Calculated properties

Task: estimate the r²SCAN result for an O atom (bonded to 2 In and 1 Zn; 2.58 Å from the defect) at interstitial H (charge -1; as H on metal; nearest metals Zn at 1.6 Å, Zn at 1.8 Å, In at 2.7 Å, Zn at 3.2 Å and Zn at 3.6 Å) in amorphous InGaZnO4 generated with a cooling rate of 270 K/ps (remark: such values missed their lab check; a learned potential made the glass; the structure isn't a minimum in HSE06; usually not the lowest form at this charge).
Answer: ¹⁷O QCC (C_Q) 5.63 MHz and quadrupolar asymmetry 0.71

Task: estimate the LAK on r²SCAN geometries result for an O atom (bonded to 3 In; 3.47 Å from the defect) at an O vacancy (charge +2; the missing O was bonded to 2 In and 1 Ga; nearest metals In at 2.5 Å, In at 2.6 Å, Ga at 2.9 Å, Ga at 3.1 Å and In at 3.5 Å) in non-crystalline In-Ga oxide of metal composition In:Ga = 3:1 (remark: such values missed their lab check; a learned potential made the glass).
Answer: ¹⁷O QCC (C_Q) 5.33 MHz

Q: What does r²SCAN give for an O atom (bonded to 1 In, 1 Ga and 2 Zn; 3.14 Å from the defect) at interstitial H (charge -1; as a hydroxyl; nearest metals Ga at 2.5 Å, Ga at 2.6 Å, Ga at 2.6 Å, Ga at 2.6 Å and In at 2.6 Å) in amorphous phase of In-Ga-Zn-O with 1:2:1 cation stoichiometry (remark: such values missed their lab check; a learned potential made the glass; metals trap two of the electrons, and in HSE06 such forms are almost never as stable as charge +1)?
A: The ¹⁷O QCC (C_Q) is -2.37 MHz and the quadrupolar asymmetry is 0.41.

Task: estimate the HSE06 on r²SCAN geometries result for an O atom (bonded to 1 In and 2 Zn; 3.81 Å from the defect) at interstitial H (charge -1; as a hydroxyl; nearest metals Ga at 2.4 Å, In at 2.6 Å, In at 2.7 Å, In at 3.2 Å and In at 3.2 Å) in amorphous In-Ga-Zn oxide (In:Ga:Zn = 2:2:1) (remark: such values missed their lab check; a learned potential made the glass; metals trap two of the electrons, and in HSE06 such forms are almost never as stable as charge +1; includes a lasting rearrangement of the glass).
Answer: ¹⁷O QCC (C_Q) 4.28 MHz

Task: estimate the HSE06 on r²SCAN geometries result for an O atom (bonded to 2 In and 2 Zn; 2.88 Å from the defect) at an O vacancy (charge 0; the missing O was bonded to 1 In and 3 Zn; nearest metals Zn at 1.6 Å, Zn at 1.8 Å, In at 1.9 Å, Zn at 3.1 Å and Zn at 3.2 Å) in non-crystalline In-Zn oxide of metal composition In:Zn = 1:3 (remark: such values missed their lab check; a learned potential made the glass; it may ionize in a larger cell).
Answer: ¹⁷O QCC (C_Q) -2.11 MHz

Q: What does r²SCAN give for an O atom (bonded to 1 In, 2 Ga and 1 Zn; 3.24 Å from the defect) at an O vacancy (charge +2; the missing O was bonded to 3 In and 1 Zn; nearest metals In at 2.1 Å, In at 2.4 Å, Zn at 2.5 Å, In at 2.8 Å and Zn at 3.1 Å) in amorphous phase of In-Ga-Zn-O with 2:1:1 cation stoichiometry (remark: such values missed their lab check; a learned potential made the glass; includes a lasting rearrangement of the glass)?
A: The ¹⁷O QCC (C_Q) is -3.78 MHz and the quadrupolar asymmetry is 0.71.

Q: What does HSE06 on r²SCAN geometries give for an O atom (bonded to 3 Ga at 1.85 to 1.89 Å) in amorphous Ga2O3 (defect-free, quenched sample 4) (remark: such values missed their lab check; a learned potential made the glass)?
A: The ¹⁷O QCC (C_Q) is 5.64 MHz.